Task: estimate the PBEsol result for Li₆Zn₅Sn [Immm, No. 71].
Answer: bulk modulus K 39 GPa

Q: What does PBEsol give for Y3NiZn2 [P2/m]?
A: The bulk modulus K is 75 GPa.

Q: What does PBEsol give for MgAc₂O₄ [I4/mmm, No. 139]?
A: The bulk modulus K is 141 GPa.

Q: What does PBEsol give for BaCaIrGa [R3m, No. 160]?
A: The bulk modulus K is 26 GPa.